First-principles data

Formula  Case  Functional  Remark  Result
clean (110) surface of tungsten  reaction ZrCp(NMe2)3 → C11H22N3Zr* + H* (by C-H scission; ZrCp(NMe2)3 = (cyclopentadienyl)tris(dimethylamido)zirconium) at a full inhibitor layer of (dimethylamino)trimethylsilane (bound by SiMe3(NMe2) → SiC5H14N* + ½ H2; 2.0 per nm²), 1.48 nm² supercell  r²SCAN+rVV10  -  reacting C-H distance at the transition state 1.74 Å; reacting H-W distance at the transition state 1.93 Å; reacting C-W distance at the transition state 2.90 Å
amorphous SiO2 with 4.1 OH/nm²  HfCl4 adsorbed on a full inhibitor layer of (tert-butyl)(dimethylamino)dimethylsilane (bound by SiMe2(tBu)(NMe2) + H* → SiC6H15* + C2H7N; 2.1 per nm²), less one molecule per cell,, 1.45 nm² supercell  r²SCAN+rVV10  one patch of a glass that a learned potential made; the slab has a lower form  shortest distance from the molecule's Cl to the surface's H 2.25 Å; shortest distance from the molecule's Hf to the surface's O 2.36 Å; height of the precursor's Hf above the undisturbed layer's top heavy atom -2.6 Å; net Bader charge of the adsorbed molecule -0.03 e
TiN (100), bare  reaction [C6H13S]* + Mo(CO)6 → [C6H13S]Mo(CO)5* + CO at a full inhibitor layer of hexanethiol (bound by HexSH → C6H13S* + ½ H2; 5.6 per nm²), less one molecule per cell,, 1.78 nm² supercell, gas pressure 10 Pa  transition-state theory on r²SCAN+rVV10  not checked against measurements; a higher saddle may lie on the way; from a constrained structure, not a true saddle; other bonds change too; with estimated vibrations  log10 of the net rate per site in s⁻¹, ignoring competing reactions (150 °C) -29.3; log10 of the net rate per site in s⁻¹, ignoring competing reactions (250 °C) -24.1; log10 of the net rate per site in s⁻¹, ignoring competing reactions (350 °C) -20.5
clean (10-10) surface of ruthenium  MoF6 adsorbed, 0.92 nm² supercell, gas pressure 10 Pa  transition-state theory on r²SCAN+rVV10  r2SCAN+rVV10's magnetism here may be an artefact  log10 of the equilibrium fractional coverage by the intact molecule, ignoring reactions (250 °C) 0.0
amorphous HfO2 with 6.7 OH per nm²  reaction O-H* + GaMe3 → O-GaMe2* + CH4 (GaMe3 = trimethylgallium) at a full inhibitor layer of (dimethylamino)trimethylsilane (bound by SiMe3(NMe2) + H* → SiC3H9* + C2H7N; 2.5 per nm²), less one molecule per cell,, 1.19 nm² cell  r²SCAN+rVV10  not checked against measurements; one patch of a glass that a learned potential made  transition-state energy (relative to the separated reactants) -0.77 eV; activation barrier (from the adsorbed state) 0.33 eV; shift of the transition-state energy by the inhibitor (inhibited less uninhibited surface, each at its best site) -0.12 eV; reaction energy (from the separated reactants to the adsorbed products) -2.58 eV; reaction energy (from the separated reactants to the separated products) -2.32 eV
clean (111) surface of copper  reaction NiCp2 → C10H9Ni* + H* (by C-H scission; NiCp2 = bis(cyclopentadienyl)nickel) at a full inhibitor layer of aniline (bound by aniline → C6H6N* + ½ H2; 5.4 per nm²), less one molecule per cell,, 1.48 nm² supercell, gas pressure 10 Pa  transition-state theory on r²SCAN+rVV10  not checked against measurements; with estimated vibrations  Arrhenius activation energy of the reaction from the adsorbed state (250 °C) 2.77 eV; log10 of the prefactor of the reaction from the adsorbed state in s⁻¹ (250 °C) 13.1; log10 of the rate constant of the reaction from the adsorbed state in s⁻¹ (250 °C) -13.5; log10 of the reverse rate constant in s⁻¹ (250 °C) 7.0; log10 of the reaction probability per collision (250 °C) -25.9
disordered RuO2 layer on Ru(0001), with 3.8 OH per nm² (a model of ruthenium's native oxide)  bis(ethylcyclopentadienyl)ruthenium adsorbed on a full inhibitor layer of bis(dimethylamino)dimethylsilane (bound by SiMe2(NMe2)2 + H* → SiC4H12N* + C2H7N; 1.9 per nm²), 1.57 nm² supercell, gas pressure 10 Pa  transition-state theory on r²SCAN+rVV10  not checked against measurements; one patch of a glass that a learned potential made; with estimated vibrations  log10 of the equilibrium fractional coverage by the intact molecule, ignoring reactions (250 °C) -7.2
NH2/NH-terminated amorphous Si3N4 (4.3 NH2/nm², 4.3 NH/nm²)  (cyclopentadienyl)tris(dimethylamido)hafnium adsorbed on a full inhibitor layer of octylphosphonic acid (bound by OctPO3H2 + NH2* → PC8H18O3* + NH3; 4.3 per nm²), less one molecule per cell,, 1.16 nm² supercell, gas pressure 10 Pa  transition-state theory on r²SCAN+rVV10  not checked against measurements; one patch of a glass that a learned potential made; the reference layer relaxed to a lower form; the slab has a lower form; with estimated vibrations  log10 of the equilibrium fractional coverage by the intact molecule, ignoring reactions (250 °C) -9.1
a-MoO3 surface (4.1 OH nm⁻²) representing the native oxide of molybdenum  reaction Ru(EtCp)2 → C14H17Ru* + H* (by C-H scission; Ru(EtCp)2 = bis(ethylcyclopentadienyl)ruthenium) at a full inhibitor layer of bis(dimethylamino)dimethylsilane (bound by SiMe2(NMe2)2 + H* → SiC4H12N* + C2H7N; 2.0 per nm²), less one molecule per cell,, 1.46 nm² supercell  r²SCAN+rVV10  not checked against measurements; from a constrained structure, not a true saddle; one patch of a glass that a learned potential made; the adsorbed precursor is ionized, so this holds only at about one per cell  activation barrier (from the adsorbed state) 1.15 eV
amorphous Al2O3 with 7.2 OH/nm²  reaction O-H* + InMe3 → O-InMe2* + CH4 (InMe3 = trimethylindium) at a full inhibitor layer of (dimethylamino)trimethylsilane (bound by SiMe3(NMe2) + H* → SiC3H9* + C2H7N; 2.7 per nm²), less one molecule per cell,, 1.11 nm² supercell, gas pressure 10 Pa  transition-state theory on HSE06-D3(BJ)//r²SCAN+rVV10  not checked against measurements; one patch of a glass that a learned potential made; the slab has a lower form; with estimated vibrations  Arrhenius activation energy of the reaction from the adsorbed state (250 °C) 0.88 eV; log10 of the rate constant of the reaction from the adsorbed state in s⁻¹ (250 °C) 4.7; log10 of the reverse rate constant in s⁻¹ (250 °C) -7.2; Arrhenius activation energy of desorption of the gaseous product (250 °C) 0.28 eV; log10 of the rate constant of desorption of the gaseous product in s⁻¹ (250 °C) 12.0; log10 of the reaction probability per collision (250 °C) -2.5